DFT results

melt-quenched amorphous InGaZnO4 (quench rate 270 K/ps), In atom (bonded to 6 O; 2.71 Å from the defect) at interstitial H (charge -1; as a hydroxyl; nearest metals Zn at 2.2 Å, Zn at 2.3 Å, In at 2.5 Å, In at 2.6 Å and In at 2.7 Å) / HSE06 on r2SCAN geometries (remark: such values missed their lab check, which had only other elements; a learned potential made the glass; metals trap two of the electrons, and in HSE06 such forms are almost never as stable as charge +1; includes a lasting rearrangement of the glass) / ¹¹⁵In C_Q -155 MHz